Calculated properties

cubic CoSnGe [F-43m, #216] | hybrid DFT (HSE06) | volume: 16.7 Å³/atom
Ti3MoRu4 [P4/mmm] | hybrid DFT (HSE06) | theoretical band gap: 0.00 eV